PBE0-D3(BJ) predicts that the gas-phase reaction RuCp(allyl)(CO) → RuCp(allyl) + CO has a Ru-C distance to the leaving ligand in the reactant of 1.845 Å, a total Wiberg-Mayer bond order to the leaving ligand of 1.12, a relaxed force constant of the bond that breaks of 350 N/m, a Bader charge on the leaving ligand in the reactant of -0.23 e and an electronic dissociation energy to unrelaxed fragments of 269 kJ/mol. PBE0-D3(BJ) gives the gas-phase reaction Ru(iPr-amd)2(CO)2 → Ru(iPr-amd)2(CO) + CO (iPr-amd: N,N'-diisopropylacetamidinato) a Ru-C distance to the leaving ligand in the reactant of 1.853 Å, a total Wiberg-Mayer bond order to the leaving ligand of 1.09, a relaxed force constant of the bond that breaks of 330 N/m, a Bader charge on the leaving ligand in the reactant of -0.19 e and an electronic dissociation energy to unrelaxed fragments of 251 kJ/mol. PBE0-D3(BJ) gives the gas-phase reaction Ru(CO)4 → Ru(CO)3 + CO a Ru-C distance to the leaving ligand in the reactant of 1.933 Å, a total Wiberg-Mayer bond order to the leaving ligand of 0.86, a relaxed force constant of the bond that breaks of 224 N/m, a Bader charge on the leaving ligand in the reactant of -0.14 e and an electronic dissociation energy to unrelaxed fragments of 203 kJ/mol. PBE0-D3(BJ) predicts that the gas-phase reaction Ru(CO)4(SMe2) → Ru(CO)3(SMe2) + CO has a Ru-C distance to the leaving ligand in the reactant of 1.934 Å, a total Wiberg-Mayer bond order to the leaving ligand of 0.82, a relaxed force constant of the bond that breaks of 232 N/m, a Bader charge on the leaving ligand in the reactant of -0.23 e and an electronic dissociation energy to unrelaxed fragments of 188 kJ/mol. PBE0-D3(BJ) gives the gas-phase reaction Ru(C2H4)(CO)4 → Ru(CO)4 + C2H4 a Ru-C distance to the leaving ligand in the reactant of 2.217 Å, a total Wiberg-Mayer bond order to the leaving ligand of 0.85, a Bader charge on the leaving ligand in the reactant of -0.18 e and an electronic dissociation energy to unrelaxed fragments of 238 kJ/mol. PBE0-D3(BJ) predicts that the gas-phase reaction Ru(CO)4(CNMe) → Ru(CO)4 + CNMe (CNMe: methyl isocyanide) has a Ru-C distance to the leaving ligand in the reactant of 1.992 Å, a total Wiberg-Mayer bond order to the leaving ligand of 0.66, a relaxed force constant of the bond that breaks of 226 N/m, a Bader charge on the leaving ligand in the reactant of 0.04 e and an electronic dissociation energy to unrelaxed fragments of 252 kJ/mol. PBE0-D3(BJ) predicts that the gas-phase reaction Ru(EtCp)Me(CO)2 → Ru(EtCp)Me(CO) + CO has a Ru-C distance to the leaving ligand in the reactant of 1.854 Å, a total Wiberg-Mayer bond order to the leaving ligand of 1.08, a relaxed force constant of the bond that breaks of 346 N/m, a Bader charge on the leaving ligand in the reactant of -0.18 e and an electronic dissociation energy to unrelaxed fragments of 268 kJ/mol. PBE0-D3(BJ) gives the gas-phase reaction RuCpH(CO)2 → RuCpH(CO) + CO a Ru-C distance to the leaving ligand in the reactant of 1.856 Å, a total Wiberg-Mayer bond order to the leaving ligand of 1.08, a relaxed force constant of the bond that breaks of 353 N/m, a Bader charge on the leaving ligand in the reactant of -0.18 e and an electronic dissociation energy to unrelaxed fragments of 283 kJ/mol.